Simulation summary

Compound, Symmetry, Theory, Result
monoclinic Ba₂NiSb₂, C2/m, r2SCAN+rVV10, electronic density of states at the Fermi level N(EF) 0.60 per eV per atom
tetragonal ScGaGe₂, P4/mmm, r²SCAN, Ga–Ge nearest-neighbor distance 2.90 Å; Sc–Ge nearest-neighbor distance 2.90 Å
tetragonal MgFeGe, P4/nmm, r²SCAN, theoretical energy band gap 0.00 eV
hexagonal UCuGe, P6̄m2, r²SCAN, average Bader volume of U 22.2 Å³; average Bader volume of Cu 16.2 Å³; average Bader volume of Ge 21.2 Å³
BaSn4, Cmcm, r²SCAN, "spectral width of the hyperbolic regime 0.00 eV; mean ε2 over 800–2500 nm (interband only, no Drude term) 57"
monoclinic SrRhF₅, C2/c, r²SCAN, atomic volume 16.3 Å³/atom
orthorhombic CeAgPa₂O₈, F222, r²SCAN, theoretical energy band gap 0.62 eV
hexagonal ScCuZn, P6̄2m, r²SCAN, wavelength of the dip in R(λ) 660 nm; R at the reflectance dip 50 %
tetragonal WNi₆Pd, P4/mmm, r²SCAN, "normalized volume derivative of the magnetic moment, (V/M)(dM/dV) 4.74; B 228 GPa"
tetragonal HfWMn₂, P4/mmm, r²SCAN, principal EFG component Vzz at the Hf site -2.03 ×10²¹ V/m²; EFG asymmetry (Hf) 0.00; abs(CQ) for Hf 165 MHz; highest zero-field quadrupole resonance frequency of the Hf nuclei 35.4 MHz; principal EFG component Vzz at the W site -2.15 ×10²¹ V/m²; EFG asymmetry (W) 0.00
orthorhombic Sc₆Ga₂Al, Immm, r²SCAN, "spectral width of the hyperbolic regime 0.00 eV; mean ε2 over 800–2500 nm (interband only, no Drude term) 40"
rhombohedral La₆Rh₂PtN, R3, r²SCAN, atomic volume 28.2 Å³/atom